{"formula": "B4ScTi", "sg": "No. 191", "xc": "PET-MAD-S 1.6 (machine-learned potential)", "volume per atom [Å³/atom]": 9.2}
{"formula": "Fe2Hf3Ni", "sg": "No. 123", "case": "+2% [100] uniaxial strain", "xc": "MACE-MPA-0 (machine-learned potential)", "remark": "without LO-TO splitting", "highest Γ-point phonon frequency [cm^-1]": 197}
{"formula": "AsBeRb", "sg": "No. 187", "xc": "SCAN", "volume per atom [Å³/atom]": 24.3}
{"formula": "Ca6Se8Zr", "sg": "No. 225", "case": "under 1 GPa pressure", "xc": "r2SCAN", "volume per atom [Å³/atom]": 26.7}